Task: estimate the r2SCAN+rVV10 result for a CaTiO3-based perovskite alloy with 6 Ba on the Ca sublattice and 6 Hf on the Ti sublattice per 8 formula units (single SQS, zero stress, space group P1) (remark: not checked against measurements).
Answer: mean bond distance around Ca 2.624 Å, shortest Ca–ligand distance 2.458 Å, Ca-site ECoN 7.8, maximum atomic displacement of Ca relative to its ideal position 0.49 Å, mean bond distance around Ba 2.871 Å and shortest Ba–ligand distance 2.678 Å

Q: What does HISS + one-dimensional multiphonon theory with HSE06 coupling give for a H–Al defect pair (H_i–Al_Si) in 4H-silicon carbide (at a cubic (k) Si lattice site, total spin moment 1 μB in the -1 charge state and 0 μB in the -2 charge state) (remark: one charge is never the lowest (negative U); the pair isn't bound at some charges; from an extrapolated curve; other routes probably dominate; such values missed their lab check badly, and real capture can be far faster)?
A: The direct nonradiative multiphonon hole capture cross section at room temperature, initial charge state -2 is 2.7e-18 cm².

Q: What does DFT-r2SCAN give for a Cd-on-Si substitution in rhodium silicide (Pnma) (Δμi ≤ 0 and vacancy E_f ≥ 0 as the only bounds on the rich limits, no limits from other compounds) (remark: not checked against measurements)?
A: The dissolution energy of Cd from bulk Cd (Rh-rich) is 0.99 eV and the dissolution energy of Cd from bulk Cd (Si-rich) is 2.69 eV.

Task: estimate the LAK ΔSCF on r2SCAN geometries result for a Ga atom (neighbours O at 1.86, 1.90 and 1.90 Å; H at 1.55 Å; nearest metal Ga at 2.77 Å; 1.55 Å from the defect) at interstitial H (charge -1; as H on metal; nearest metals Ga at 1.5 Å, Zn at 2.4 Å, Ga at 2.5 Å, Ga at 2.9 Å and Ga at 3.3 Å) in a-GaZnO (Ga:Zn = 2:1) (remark: not checked against measurements; a learned potential made the glass; usually not the lowest form at this charge; without the cell's charged background, about 0.2 eV higher per unit of positive charge).
Answer: Ga 2p BE shift vs. mean Ga BE of the defect-free film -0.06 eV

Q: What does LAK on r2SCAN geometries give for an O atom (bonded to 2 In and 2 Zn at 1.93 to 2.29 Å) (the higher in coupling of 2 such) in amorphous phase of In-Ga-Zn-O with 3:2:1 cation stoichiometry (sample 7, generated by quenching, no defect introduced) (remark: such values missed their lab check; a learned potential made the glass)?
A: The ¹⁷O quadrupolar coupling constant C_Q is 2.27 MHz.

Task: estimate the RPBE ΔSCF on r2SCAN+rVV10 geometries result for a Cl atom (in Cl4W; bonded to W, and to 2 Cu of the surface) of the adsorbed product of the step WCl5 → WCl4* + Cl* on clean (111) surface of copper (surface concentration Γ = 1.14 nm⁻²) (remark: not checked against measurements; may be in another magnetic state; the product may have lower forms).
Answer: Cl 2p3/2 binding energy shift relative to Cl bonded to H in gas-phase HCl (work function of the adsorbate-free surface added) -4.31 eV

Q: What does DFT-PBEsol give for a (001)-oriented surface of iron palladium (P4/mmm) (L1₀, 18.6 Å slab, relaxed 1×1 cell, cleaved between planes 1.86 Å apart into Fe- and Pd-terminated faces, top Pd atom of the Pd-terminated face)?
A: The z − z_bulk (z along the outward surface normal) is -0.07 Å, the displacement parallel to the surface from the ideal bulk site is 0.00 Å, the QTAIM atomic charge is -0.30 e, the minimum Pd-Fe distance is 2.594 Å and the atomic magnetic moment is 0.32 μ_B.

Task: estimate the DFT-r2SCAN result for a regular Si atom (as a self-trapping site) near the interface of SiO2 on the polar faces of 4H-SiC (model 3) (2.6 Å into the amorphous SiO2 from interface 1, the Si face, (0001), of 4H-SiC against SiO2, at a site bonded to 4 O, Fermi level at the VBM of 4H-SiC) (remark: one site in one model; not checked against measurements).
Answer: formation energy relative to the as-built neutral site at charge 0 0.00 eV

Q: What does r2SCAN with semicore states give for an O atom (bonded to 4 In at 2.09 to 2.42 Å) in amorphous In2O3 (defect-free, quenched sample 7) (remark: such values missed their lab check; a learned potential made the glass)?
A: The ¹⁷O quadrupolar coupling constant C_Q is -2.41 MHz.

Task: estimate the PBEsol + Kubo-Greenwood result for a random distribution of Cl on the Co sublattice of cobalt disilicide (Fm-3m) (concentration 9% on the cobalt sublattice, 2.9 per 100 sites overall, frozen ions, orientationally averaged) (remark: many defects may have changed form on relaxing).
Answer: ρ0 78.9 μΩ-cm and residual resistivity per unit defect concentration 27 μΩ cm per % of sites

Q: What does DD-r2SCAN give for a vacancy–Mg defect pair (Vac_O–Mg_Zn) in zinc oxide (total spin moment of 0 μB in the +2 charge state and 1 μB in the +1 charge state) (remark: one charge is never the lowest (negative U); the pair isn't bound at some charges; such values missed their lab check)?
A: The vertical absorption energy for exciting an electron from the defect at charge +1 to the conduction band is 2.12 eV and the photon energy of vertical emission on hole capture at charge +1, if radiative is 1.23 eV.

Q: What does rev-vdW-DF2 give for SiBrI2 on Si-terminated Mo5Si3(110)?
A: The q_ads (Bader) is -0.51 e, the change in work function due to adsorption of one adsorbate per 1.01 nm² is -0.23 eV and the highest unscaled harmonic adsorbate frequency ω_max is 271 cm^-1.

Q: What does ωB97M-V/SMD//B3LYP-D4 with 12 explicit outer waters and a learned potential's vibrations give for the aqueous conversion of [Sc(C4H3O6)(H2O)4] (capped octahedral, singlet, ligand bound by 1 alcohol O and 2 carboxyl O, protonated at alcohol O) to [Sc(C4H3O6)(H2O)4] (capped trigonal prismatic, singlet, ligand bound by 1 alcohol O and 2 carboxyl O, protonated at alcohol O) (ligand, in any protonation state: L-tartrate) (remark: not checked against measurements; unsure by about 10 kJ/mol)?
A: The standard Gibbs energy difference (products − reactants) at 25 °C is 6.0 kJ mol⁻¹.

Task: estimate the r2SCAN molecular dynamics result for the recoil ejection of Cu from the surface of bare Cu2O(111) (kick along the outward normal to the Cu atom, which has 1 Cu-O bond to the surface and lies 1.23 Å below the highest atom, 1.24 nm² cell at 0 K, one trajectory after a recoil of 4.418 eV) (remark: may be off, as the trajectory didn't conserve energy well).
Answer: perpendicular kinetic energy E⊥ of Cu at 15.23 fs 4.00 eV, perpendicular kinetic energy E⊥ of Cu at 31.24 fs 3.38 eV, perpendicular kinetic energy E⊥ of Cu at 45.57 fs 2.92 eV, perpendicular kinetic energy E⊥ of Cu at 63.57 fs 2.30 eV, perpendicular kinetic energy E⊥ of Cu at 84.57 fs 1.65 eV and perpendicular kinetic energy E⊥ of Cu at 108.57 fs 1.08 eV

Task: estimate the r2SCAN-D4 on a saddle from the learned potential OrbMol-v2 result for the gas-phase protolysis RuHF4 + H2 → RuH2F3 + HF (remark: not checked against measurements; DFT didn't confirm this saddle).
Answer: transition-state electronic energy relative to the separated reactants (quartet path, step 2 of 2) 168.0 kJ/mol

Task: estimate the PBE0-D3(BJ)//ωB97X-D3(BJ) result for the gas-phase dissociative electron attachment e⁻ + Co(CO)2(NO)(SMe2) → Co(CO)2(SMe2) + NO⁻ (remark: not checked against measurements).
Answer: thermochemical threshold Eth(0 K) 1.68 eV

Q: What does HSE06 ΔSCF on r2SCAN+rVV10 geometries give for a surface Al atom (bonded to F and 2 O, and to C of the adsorbate; 1.0 Å below the adsorbate-free surface's top heavy atom) beside intact adsorbed MgCp2 on amorphous Al2O3 with 7.2 F per nm² (coverage 0.90 per nm²) (remark: its lab check passed, but had no case like this; one small patch, and a learned potential made the glass; the surface is metastable, as it has a lower form; partly dissociated, with a bond stretched by over 18%; its calibration, in a metal, may not carry over; a bond of the surface opens)?
A: The Al 2p3/2 core ionization energy (relative to the vacuum level of the surface with no adsorbate, calibrated using one experimental peak) is 80.99 eV.

Q: What does r2SCAN+rVV10 give for Pca2₁ HfO2 with 12.5% Gd on cation sites and 6.25% F on anion sites (σ = 0, single SQS configuration, Hf28Gd4O60F4)?
A: The average clamped static dielectric constant is 20.6, the εa at fixed strain (static, long axis) is 18.5, the strain-clamped static dielectric constant εbb is 21.5 and the static dielectric constant parallel to the polarization axis c at constant strain is 21.7.

Q: What does HSE06 on r2SCAN geometries give for an In atom (bonded to 5 O; 3.10 Å from the defect) at an O vacancy holding one H (charge -1; as H on metal; the missing O was bonded to 1 In, 1 Ga and 1 Zn; nearest metals In at 1.8 Å, Zn at 2.1 Å, Ga at 2.3 Å, In at 3.2 Å and In at 3.3 Å) in amorphous In-Ga-Zn oxide (In:Ga:Zn = 2:3:1) (remark: such values missed their lab check, which had only other elements; a learned potential made the glass; it may ionize in a larger cell; metals trap two of the electrons, and in HSE06 such forms are almost never as stable as charge +1; includes a lasting rearrangement of the glass; the sign means little, as η is near 1)?
A: The ¹¹⁵In quadrupole coupling C_Q (eQV_zz/h) is -169 MHz.

Task: estimate the TASK on r2SCAN+rVV10 geometries result for 2H-WSe2 (P63/mmc) with Cl on 1% of the Se sites (3.2×10²⁰ cm⁻³) (bulk layered crystal, periodic array of neutral dopants, at the undoped r2SCAN+rVV10 lattice, no spin-orbit coupling) (remark: the same calculation in HSE06 missed its lab check).
Answer: optical mass m_opt of the unperturbed host bands filled to the same electron concentration 0.573 mₑ and unscreened plasma frequency ħω_p (rigid-band model of the undoped host, same electron density) 0.881 eV

Q: What does DFT-r2SCAN give for a Ga vacancy with added 3 H near the interface of Si3N4 on the polar faces of Al0.25Ga0.75N (3.2 Å into Al0.25Ga0.75N from its metal-face (0001) plane, which forms interface 1 with Si3N4) (remark: one site in one model; not checked against measurements)?
A: The binding energy (positive if bound) relative to 3 separate atoms of interstitial H 5.8 Å into the Al0.25Ga0.75N (Fermi level at mid-gap of Al0.25Ga0.75N) is 7.46 eV and the binding energy (positive if bound) relative to 3 separate atoms of interstitial H 5.8 Å into the Al0.25Ga0.75N (Fermi level at the CBM of Al0.25Ga0.75N) is 6.36 eV.

Q: What does r2SCAN on r2SCAN+rVV10 geometries give for a surface F atom (bonded to Hf; 0.5 Å below the adsorbate-free surface's top heavy atom) beside intact adsorbed MeSH on fluorinated (-111) facet of m-HfO2 (θ_F = 18.3 nm⁻²) (surface concentration Γ = 0.76 nm⁻²) (remark: the surface is metastable, as it has a lower form; a bond of the surface opens)?
A: The net Bader charge of the fluorine atom in the ground state is -0.68 e and the F Bader charge (core-hole state, incl. hole charge) is 0.04 e.

Task: estimate the r2SCAN with semicore states result for an O atom (bonded to 1 Ga and 2 Zn at 1.81 to 2.13 Å) in amorphous Ga-Zn oxide (Ga:Zn = 5:1) (defect-free, quenched sample 5) (remark: such values missed their lab check; a learned potential made the glass).
Answer: ¹⁷O quadrupolar coupling constant C_Q 4.86 MHz

Q: What does DD-PBE0 on HSE06 geometries give for a Tc-on-Zr substitution in baddeleyite (zirconium dioxide) (charge -3, spin 1, about C1 symmetry, nucleus: O with 3 Zr at 2.06 to 2.16 Å, 2.96 Å from the atom with the most spin) (remark: this charge is never the stable one; the ground state is unsure)?
A: The isotropic hyperfine interaction with the oxygen-17 nucleus is -12.5 MHz, the anisotropic part b of the ¹⁷O hyperfine interaction (A∥ = a_iso + 2b) is -2.07 MHz, the CQ(¹⁷O) is -0.47 MHz and the Voronoi atomic spin population ρ is 0.037 electrons.

Task: estimate the DFT-HSE06 result for interstitial-type O defect near the boundary of non-crystalline Al2O3 on non-crystalline In3GaZn2O8 (2.4 Å deep in amorphous In3GaZn2O8 measured from interface 1, +2 state with 2 Ga and 1 O neighbours, -2 state with 2 Ga and 1 Zn neighbours) (remark: one site in one model; its depth differs with its charge).
Answer: total spin magnetic moment (q = -1) 1 μ_B, shortest interatomic distance from the O atom to a bonded neighbour, Al, charge state -1 1.769 Å, net atomic charge on the O atom from IAO population analysis, charge state -1 -0.75 e and largest atomic Hirshfeld spin population, on O, charge state -1 0.47 μ_B

Task: estimate the r2SCAN+rVV10 result for the band of the antisymmetric C-H stretch of CH3 bonded to N (the highest in wavenumber of 3 such; 2 modes per cell) at the reacting site after the step Ta(NMe2)5 → Ta(NMe2)4* + NMe2* on clean (0001) surface of ruthenium (cell area 1.0 nm²) (remark: such values missed their lab check in r2SCAN+rVV10; the product may have lower forms).
Answer: intensity-weighted centroid of the harmonic frequencies 3104 cm^-1, anharmonic wavenumber estimated from a Morse potential 2969 cm^-1 and harmonic freq. (deuterated, H → D) 2294 cm^-1

Task: estimate the r2SCAN+rVV10 result for the band of the Si-O stretch of OH bonded to Hf and Si (one mode per cell) at the reacting site before the step O-Hf(NEtMe)(OH)2* + H2O → O-Hf(OH)3* + HNEtMe (earlier: Hf(NEtMe)4 binds at O-H and loses NEtMe as HNEtMe, then H2O replaces the grafted group's NEtMe with OH, releasing HNEtMe (twice)) on α-cristobalite SiO2(101) with 4.9 single silanols per nm² (1.6 nm² cell).
Answer: mean bond length ⟨r⟩ of the stretching bonds 1.662 Å and Cartesian interatomic force constant along the bond 20.9 eV/Å²

Task: estimate the RPBE//r2SCAN+rVV10 result for the reaction Fe(acac)2* + F* + Hacac(g) → Fe(acac)3* + HF(g) at a top Fe atom (originally bonded to 5 F) on FeF3(01-12) at its fivefold site (1.33 nm² surface cell) (remark: not checked against measurements; a state may be metastable; crowded by its periodic images).
Answer: reaction energy of the ligand's uptake 2.85 eV

Q: What does DFT-r2SCAN give for an O atom (bonded to 3 In; 3.22 Å from the defect) at an O vacancy holding two H (charge +2; as one H on metal and a hydroxyl; the missing O was bonded to 3 In and 1 Zn; nearest metals Zn at 1.8 Å, In at 2.2 Å, In at 2.3 Å, In at 2.8 Å and In at 3.0 Å) in a-InZnO (In:Zn = 1:1) (remark: not checked against measurements; a learned potential made the glass; without the cell's charged background, about 0.2 eV higher per unit of positive charge; with the core hole its sign may differ)?
A: The O 1s binding energy shift without final-state effects, relative to the O average in the defect-free film is -0.11 eV and the initial-state O 1s core-level binding energy shift relative to the same atom in the defect-free structure is 0.13 eV.

Task: estimate the rev-vdW-DF2 result for the SiH2I2* → SiHI2* + H* elementary reaction on Si-terminated PtSi ((011) facet, axes b < a < c) with an I precoverage of 6.3 per nm² (surface cell area 1.58 nm²) (remark: this method missed its lab check on clean surfaces' barriers).
Answer: transition-state energy referenced to the vapour-phase reactant 1.43 eV

Task: estimate the PBEsol on HSE06 geometries result for a Sb-on-Hf substitution in hafnon (hafnium silicate) (charge -2, spin 1/2, about D2d symmetry, nucleus: Si with 4 O at 1.61 to 1.63 Å, 3.66 Å from the atom with the most spin, mean of 4 alike) (remark: this charge is never the stable one; the isotropic part lacks core polarization).
Answer: ²⁹Si isotropic hyperfine coupling constant 0.98 MHz and anisotropic part b of the silicon-29 hyperfine interaction (where A∥ = a + 2b) -0.23 MHz

Q: What does HSE06 ΔSCF on r2SCAN+rVV10 geometries give for a Zr atom (bonded to 4 N, and to 3 N of the surface) of intact adsorbed Zr(NMe2)4 on clean (0001) surface of β-Si3N4 (surface concentration Γ = 0.67 nm⁻²) (remark: not checked against measurements; the surface is metastable, as it has a lower form; partly dissociated, with a bond stretched by over 18%; less sure for a transition metal in a compound)?
A: The Zr 3d5/2 core-level shift vs. Zr bonded to 4 N in gas-phase Zr(NMe2)4 is 1.91 eV.